ordered Nb₀.₅Ta₀.₅VSi₂ in #47, under 8 GPa by PET-OMAD-S (machine-learned potential) → V/N 13.5 Å³/atom
Ta2O5 in Cmmm, +3% uniaxial strain along [001], other dimensions held by HSE06@PBE → calculated band gap 3.82 eV; vs experiment: unstrained Ta2O5 (phase not stated): band gap = 3.85 eV (crystalline)
B₃GaN₂P₂ in #25 by HSE06@PBE → calculated band gap 1.06 eV
CoCuGeSi in #26, [010] axis strained uniaxially by -1.2% by PET-OMat-S (machine-learned potential) → elastic strain energy 0.522 meV per atom, uniaxial stress (tension positive) -1.040 GPa
carbon (C) in #227, (111) biaxial strain, ε = -0.5% by GGA-PBE → lowest zone-center optical phonon frequency (negative if imaginary) 1296 cm^-1
chalcopyrite zinc germanium diarsenide, +1.5% [001] uniaxial strain, lateral dimensions fixed by GGA-PBE → elastic strain energy 1.433 meV per atom, uniaxial stress (tension positive) 1.339 GPa
diantimony trisulfide (Sb₂S₃), two-dimensional structure, -0.5% equibiaxial in-plane strain by HSE → ionisation energy 5.98 eV
hcp elemental chromium by GGA-PBEsol → D(E) averaged from about 0.2 eV below to about 0.2 eV above EF 1.520 states/eV per atom, Fermi-surface average of vF 3.275 10⁵ m/s
B2 nickel monoaluminide in #221, in the unit cell of RuAl by WC+SOC → net magnetic moment μ 0.00 μB per atom
w-BN in P63mc by GGA-PBE → calculated density 3.460 g/cm^3, mean nearest-neighbour distance 1.566 Å, a 2.553 Å, c 4.221 Å, average nearest-neighbor distance at the 4-coordinate B site 1.570 Å; vs experiment: density = 3.49 g/cm³ (wurtzite, calculated from X-ray data), a = 2.55, c = 4.215 Å (wurtzite (B4), X-ray powder diffraction)
Cd3MgSe4 in R-3m by r²SCAN → V/N 22.4 Å³/atom
L10 CuNi, under biaxial strain of +4.5% in the (100) plane, other dimensions fixed by EAM (force field) → elastic strain energy 48.22 meV per atom, ⟨σ∥⟩ (tension positive) 13.56 GPa
tungsten(IV) sulfide (WS₂), two-dimensional structure, uniaxial ε = +1.5% along the shortest lattice translation by GGA-PBE → lowest zone-center optical phonon frequency (negative if imaginary) 283.5 cm^-1
lithium metatantalate (LiTaO₃) in #127 by GGA-PBEsol → lowest zone-center optical phonon frequency (negative if imaginary) -194.6 cm^-1, average high-frequency dielectric constant 5.459; vs experiment: LiTaO3 (R3c): electronic permittivity = 4.75 (single crystal, at 500 nm, along c, square of index near 500 nm, not long-wavelength limit)
BiLiO₆Zr₂ in #25 by GGA-PBE → calculated band gap 2.70 eV
VSe2, sheet by r²SCAN (remark: doubtful) → D(E) averaged from about 0.2 eV below to about 0.2 eV above EF 0.426 states/eV per atom, spin polarisation near the Fermi level 81.98 %, maximum site-projected spin moment 1.344 μB
CMoNZr in #164, (0001) biaxial strain, ε = +3% by GGA-PBEsol → (0001) out-of-plane strain -2.660 %
niningerite (magnesium monosulfide), (001) biaxial strain, ε = +1% by GGA-PBEsol → calculated band gap 2.63 eV
ZnGeN2 in P-6m2, at 6 GPa by PBE+D3(BJ) → calculated band gap 0.00 eV; vs experiment: ZnGeN2 (Pna21) at ambient pressure: band gap = 3.3 eV (approximate value)
Ba2HfTaO6 in P4/mmm, -2.4% uniaxial strain along [001] by r²SCAN (remark: doubtful: the k-mesh, or the interpolation on it, may be too coarse) → D(E) averaged from about 0.2 eV below to about 0.2 eV above EF 0.199 states/eV per atom
ordered W₀.₅Mo₀.₅N in #25 by GGA-PBEsol (remark: without LO-TO splitting) → highest optical phonon frequency at Γ 583 cm^-1
Ga₂InLuO₆ in #164 by GGA-PBE → hole eff. mass (directional harmonic avg.) 2.225 m₀
C₂HfNb₂Si in #156 by MACE-MPA-0 (machine-learned potential) → V/N 13.7 Å³/atom
ordered NbAs₀.₅P₀.₅ in #8, [100] axis strained uniaxially by +2% by PET-OMAD-S (machine-learned potential) → elastic strain energy 3.055 meV per atom, uniaxial stress (tension positive) 3.026 GPa
NbScSi₂ in #31, (010) biaxial strain, ε = -1.2% by GGA-PBEsol → lowest zone-center optical phonon frequency (negative if imaginary) 158.6 cm^-1
TiCo2Al in P4/mmm, -4.5% uniaxial strain along [001] by r²SCAN → V/N 12.0 Å³/atom
CuOPtSe in #160, (101̄0) biaxial strain, ε = -1.5% by AM05 → calculated band gap 0.00 eV
MgO₃Zn₂ in #186 by MACE-MPA-0 (machine-learned potential) → formation enthalpy -1.97 eV atom⁻¹
Al2S3 in P-3m1 by HSE06@PBE → calculated smallest direct gap 2.777 eV; vs experiment: Al2S3 (P61): band gap = 4.1 eV
BiHgSr in #194 by PET-OMAD-S (machine-learned potential) → formation enthalpy -0.60 eV atom⁻¹
Se₅TaV in #107, under 1 GPa by GGA-PBE → V/N 36.6 Å³/atom
ordered Sc₀.₅In₀.₅N in #166, [0001] axis strained uniaxially by -3% by GGA-PBEsol → static k value 40.2